First-principles data

compound & system & theory & remark & result \\
\hline
a-InGaZnO₄ (cooling rate 270 K/ps) & O atom (bonded to 1 In, 1 Ga and 2 Zn; 3.96 Å from the defect) at interstitial H (charge +1; as a hydroxyl; nearest metals Ga at 2.3 Å, In at 2.5 Å, Ga at 2.5 Å, Zn at 2.6 Å and Ga at 2.7 Å) & HSE06 on r2SCAN geometries & such values missed their lab check; a learned potential made the glass & electric quadrupole coupling constant C_Q of the O-17 nucleus 1.66 MHz \\
α-cristobalite SiO₂(101) with single silanols (one OH per surface Si) at 4.9 per nm² & reaction O-Sn(NMe2)3* + NH2 → O-Sn(NMe2)2(NMeCH2)* + NH3 (hydrogen abstraction by a radical; following O-H* + Sn(NMe2)4 → O-Sn(NMe2)3* + HNMe2; the grafted Sn is bonded to one O of the surface), surface supercell of 1.63 nm² & RPBE//r2SCAN+rVV10 & not checked against measurements; a lower path may exist; depends on whether the radical takes a hydrogen bond & E_a (relative to the adsorbed state) -0.02 eV; apparent barrier referenced to separated reactants -0.11 eV; reverse activation barrier measured from the adsorbed final state 0.71 eV; overall activation energy, largest rise from any state to a later one, with desorption included 0.00 eV \\